Simulation summary

Formula; System; Functional; Remark; Hafnium-177 hyperfine interaction tensor eigenvalue closest to zero [MHz]; Hafnium-177 hyperfine interaction tensor eigenvalue with the middle absolute value [MHz]; Largest-magnitude principal value of the ¹⁷⁷Hf hyperfine tensor [MHz]
baddeleyite-type HfO₂; carbon at the oxygen position paired with niobium at the hafnium position (CO–NbHf), charge -2, spin 1/2, on the O site with 4 Hf at a mean 2.20 Å, about C1 symmetry, nucleus: Hf with 6 O at 2.08 to 2.29 Å and 1 C at 2.17 Å, 3.88 Å from the atom with the most spin; HSE06; "hardly checked against measurements for such a metal; the isotropic part lacks core polarization"; 8.64; 9.07; 10.8